Calculated properties

tetragonal Ti<sub>4</sub>CN<sub>2</sub> in I-4m2; PET-MAD-S 1.6 (machine-learned potential); Voigt–Reuss–Hill shear modulus: 142.5 GPa; E<sub>Hill</sub>: 346.8 GPa; C<sub>11</sub>: 418.3 GPa; C<sub>12</sub>: 91.68 GPa; C<sub>13</sub>: 99.74 GPa; C<sub>33</sub>: 418.9 GPa
trigonal ScCu<sub>2</sub>YO<sub>4</sub> in P-3m1; PBEsol; Voigt–Reuss–Hill shear modulus: 38.26 GPa; E<sub>Hill</sub>: 104.9 GPa; C<sub>11</sub>: 193.8 GPa; C<sub>12</sub>: 72.84 GPa; C<sub>13</sub>: 102.7 GPa
InGa₃TeSeS₂ in Cm; PET-OMat-S+D3(BJ) (machine-learned potential); Voigt–Reuss–Hill shear modulus: 15.53 GPa; E<sub>Hill</sub>: 39.40 GPa; Γ-point frequency of the computational cell's topmost phonon branch: 319.1 cm⁻¹; energy relative to the composition-weighted average of Ga<sub>4</sub>TeSeS<sub>2</sub> and In<sub>4</sub>TeSeS<sub>2</sub> in their Cm forms: 17.22 meV/atom; ν<sub>VRH</sub>: 0.269
cubic NbVMo<sub>2</sub> in Fm-3m; MACE-MPA-0 (machine-learned potential); Voigt–Reuss–Hill shear modulus: 66.29 GPa; E<sub>Hill</sub>: 182.7 GPa; C<sub>11</sub>: 458.4 GPa; C<sub>12</sub>: 144.6 GPa; C<sub>44</sub>: 33.96 GPa; ν<sub>VRH</sub>: 0.378